crystal & symmetry & case & functional & remark & maximum zone-center phonon frequency (no LO-TO splitting) [cm⁻¹] & measured \\
\hline
tetragonal ZnPb$_{4}$S$_{2}$Se$_{3}$ & I$\bar{4}$m2, #119 & - & SevenNet-l3i5 (machine-learned potential) & without LO-TO splitting & 229 & - \\
tetragonal Ta$_{5}$Co$_{4}$Mo & P4/mmm, #123 & - & HSE & without LO-TO splitting & 255 & - \\
orthorhombic MnFe$_{8}$Pt$_{2}$Pd & Amm2, #38 & - & GGA-PBEsol & not the ground state; without LO-TO splitting & 290 & - \\
MgCu5 & P-62m & - & MACE-MPA-0 (machine-learned potential) & without LO-TO splitting & 284 & - \\
orthorhombic K$_{2}$CdGe & Cmcm, #63 & - & DFT-LDA & without LO-TO splitting & 234 & - \\
rocksalt ZrC & Fm$\bar{3}$m, #225 & - & r²SCAN & without LO-TO splitting & 406 & zone-centre TO phonon = 13 THz (zone-centre optical mode, TO and LO not distinguished) \\
monoclinic In$_{2}$GaPAs$_{2}$ & Pm, #6 & - & PET-OMAD-S (machine-learned potential) & without LO-TO splitting & 336 & - \\
tetragonal Ba$_{4}$Sn$_{3}$O$_{10}$ & I4/mmm, #139 & - & rigid-ion Morse (force field) & without LO-TO splitting & 672 & - \\
tetragonal Ca$_{2}$ZnWO$_{6}$ & I4/m, #87 & - & MACE-MPA-0 (machine-learned potential) & without LO-TO splitting & 817 & - \\
rhombohedral Sc$_{2}$Ni$_{3}$Cu$_{3}$ & R32, #155 & - & MACE-MPA-0 (machine-learned potential) & without LO-TO splitting & 242 & - \\
C4H5BrN2O & P-1 & at 3 GPa & rVV10 & without LO-TO splitting & 3504 & - \\
γ-ZrH & - & (001) plane strained biaxially by +1.6%, remaining dimensions unchanged & PET-MAD-S 1.6 (machine-learned potential) & without LO-TO splitting & 1388 & - \\
Sr2AlNbO6 & C2/m & - & SevenNet-0 (machine-learned potential) & without LO-TO splitting & 816 & - \\
trigonal ordered Cd$_{0.125}$Zn$_{0.875}$Te & P3m1, #156 & - & MACE-MPA-0 (machine-learned potential) & without LO-TO splitting & 182 & - \\
LuSb₅Y₄ & I4/m & - & MACE-MPA-0 (machine-learned potential) & without LO-TO splitting & 159 & - \\
tetragonal La$_{2}$Ir$_{3}$RhGe$_{4}$ & P$\bar{4}$m2, #115 & - & PET-OMat-S (machine-learned potential) & without LO-TO splitting & 247 & - \\
cubic MnAu$_{2}$Sn & Fm$\bar{3}$m, #225 & - & GGA-PBEsol & without LO-TO splitting & 131 & - \\
tetragonal CrFe$_{2}$Rh & I4/mmm, #139 & - & MACE-MPA-0 (machine-learned potential) & without LO-TO splitting & 219 & - \\
trigonal Ga$_{6}$N$_{4}$PAs & P3m1, #156 & - & GGA-PBEsol & without LO-TO splitting & 635 & - \\
trigonal CsInCdCl$_{6}$ & P312, #149 & - & PET-OMAD-S (machine-learned potential) & without LO-TO splitting & 260 & - \\
monoclinic ZnNbVO$_{6}$ & Cm, #8 & - & GGA-PBEsol & without LO-TO splitting & 919 & - \\
monoclinic ordered Al$_{0.5}$In$_{1.5}$Ga$_{2}$N$_{3}$Sb & Pm, #6 & - & PET-OMAD-S (machine-learned potential) & without LO-TO splitting & 689 & - \\
Hf2BiN & R3m & - & PET-OMAD-S (machine-learned potential) & without LO-TO splitting & 445 & - \\
tetragonal ScFe$_{2}$CoC & P4/mmm, #123 & - & GGA-PBEsol & without LO-TO splitting & 665 & - \\
tetragonal Ti$_{3}$NbCu$_{2}$ & P4/mmm, #123 & - & GGA-PBEsol & without LO-TO splitting & 260 & - \\
monoclinic La$_{4}$Y$_{2}$Ge$_{3}$Se$_{3}$ & C2/m, #12 & - & PET-OMat-S (machine-learned potential) & without LO-TO splitting & 176 & - \\
NaCaP & F-43m & - & DFT-LDA & without LO-TO splitting & 245 & - \\
cubic TiTaRe$_{4}$ & F$\bar{4}$3m, #216 & - & SevenNet-0 (machine-learned potential) & without LO-TO splitting & 269 & - \\
hexagonal HfCuZn & P$\bar{6}$2m, #189 & - & SevenNet-0 (machine-learned potential) & without LO-TO splitting & 198 & - \\
rhombohedral LaRu$_{12}$B$_{6}$ & R$\bar{3}$m, #166 & - & r²SCAN & without LO-TO splitting & 608 & - \\
orthorhombic Co$_{3}$Zn$_{2}$B$_{2}$ & Cmmm, #65 & - & GGA-PBEsol & without LO-TO splitting & 845 & - \\
W2IrPtNi2 & P4mm & - & GGA-PBEsol & without LO-TO splitting & 253 & - \\